DFT results

[r²SCAN ΔSCF on r²SCAN+rVV10 geometries] hydroxylated α-Al2O3(0001), with 15.3 bridging OH per nm², Al atom (in CH2Al; bonded to C, and to 3 O of the surface) of the adsorbed product of the step O-AlMe2* → O-Al(CH2)* + CH4 (earlier: AlMe3 monomer binds at O-H and loses Me as CH4), coverage 0.73 per nm² (remark: not checked against measurements; the product may have lower forms): ΔBE(Al 2p3/2) vs. Al bonded to 3 C in AlMe3(g) = -2.68 eV, ΔBE_initial(Al 2p3/2) vs. Al bonded to 3 C in gas-phase AlMe3 = -1.52 eV, ΔE_FS, final-state Al 2p3/2 shift relative to Al with 3 C neighbours in free trimethylaluminium = -1.16 eV
[RPBE ΔSCF on r²SCAN+rVV10 geometries] clean (0001) surface of ruthenium, Al atom (bonded to 3 Ru of the surface) of the adsorbed product of the step AlMe2* → AlMe* + Me* (earlier: AlMe3 monomer dissociates at its bond to Me), surface coverage 0.99 nm⁻² (remark: not checked against measurements; one Me had left the Al atom beforehand, which the equation doesn't show; the product may have lower forms): core-level Al 2p3/2 binding-energy shift (relative to Al bonded to 3 C in gaseous AlMe3, after adding the adsorbate-free surface's work function) = -2.38 eV
[r²SCAN ΔSCF on r²SCAN+rVV10 geometries] AlN(0001), with three F for every four top Al atoms, surface Al atom (bonded to 3 N and F; 1.8 Å below the adsorbate-free surface's top heavy atom; Al-N 1.87 to 1.93 Å, Al-F 1.91 Å) beside intact adsorbed Hf(NMe2)4, coverage 1.00 per nm² (remark: its lab check passed, but had no case like this; the slab has an unscreened polarization field; partly dissociated, with a bond stretched by over 18%; the slab's own field lowers the top's lines by roughly 0.55 eV against the substrate's; a bond of the surface opens): XPS chemical shift of Al 2p3/2 from the substrate component = 0.78 eV, initial-state Al 2p3/2 chemical shift referenced to the substrate signal = 0.61 eV
[PBEsol ΔSCF on r²SCAN+rVV10 geometries] Ge(100)-2×1 surface saturated with H–Ge–Ge–OH dimers, all oriented the same way within a row, Al atom (in C2H6Al; bonded to 2 C, and to 2 O of the surface) of the adsorbed product of the step O-H* + AlMe3 → O-AlMe2* + CH4, surface coverage 0.78 nm⁻² (remark: not checked against measurements; the product may have lower forms): ΔBE(Al 2p3/2) vs. Al bonded to 3 C in AlMe3(g) = -2.08 eV
[PBEsol ΔSCF on r²SCAN+rVV10 geometries] clean (111) surface of platinum, Al atom (in C4H10AlO; bonded to O and C, and to 2 Pt of the surface) of the adsorbed product of the step AlMe2(OiPr) → AlMe(OiPr)* + Me*, surface coverage 0.94 nm⁻² (remark: not checked against measurements; the program warned about the relaxation's electronic state; the product may have lower forms): core-level Al 2p3/2 binding-energy shift (relative to Al bonded to O and 2 C in gaseous AlMe2(OiPr), after adding the adsorbate-free surface's work function) = -1.12 eV
[HSE06 ΔSCF on r²SCAN+rVV10 geometries] adsorbate-free β-Si3N4(0001), Al atom (bonded to O and 2 C, and to N of the surface) of intact adsorbed AlMe2(OiPr), surface coverage 0.67 nm⁻² (remark: not checked against measurements; the surface is metastable, as it has a lower form; at best metastable, as a reacted form is lower): shift in aluminum 2p3/2 binding energy from that of aluminum bonded to O and 2 C in dimethylaluminium isopropoxide vapour = 1.41 eV
[PBEsol ΔSCF on r²SCAN+rVV10 geometries] bare α-quartz SiO2(0001) surface closed by Si–O–Si bridges, Al atom (bonded to 3 Cl, and to O of the surface) of intact adsorbed AlCl3, surface coverage 0.70 nm⁻² (remark: not checked against measurements): Al 2p3/2 core-level shift with respect to Al bound to 3 Cl atoms in gaseous AlCl3 = -1.85 eV
[RPBE ΔSCF on r²SCAN+rVV10 geometries] bare TiN(100), Al atom (in C2H6Al; bonded to 2 C, and to N and Ti of the surface) of the adsorbed product of the step AlMe3 → AlMe2* + Me*, coverage 0.86 per nm² (remark: not checked against measurements; the program warned about the relaxation's electronic state; the product may have lower forms): core-level Al 2p3/2 binding-energy shift (relative to Al bonded to 3 C in gaseous AlMe3, after adding the adsorbate-free surface's work function) = -4.08 eV